First-principles data

DFT-r2SCAN gives an O atom (bonded to 2 In and 1 Ga; 3.55 Å from the defect) at interstitial H (charge +1; as a hydroxyl; nearest metals Zn at 2.4 Å, In at 2.6 Å, In at 2.7 Å, In at 2.8 Å and In at 2.8 Å) in amorphous InGaZnO<sub>4</sub> quenched at 3 K/ps (remark: not checked against measurements; a learned potential made the glass; without the cell's charged background, about 0.2 eV higher per unit of positive charge; with the core hole its sign may differ) an initial-state O 1s binding energy relative to the average for oxygen in the defect-free film of -0.14 eV and an O 1s binding energy shift without final-state effects, relative to the same atom in the absence of the defect of 0.02 eV.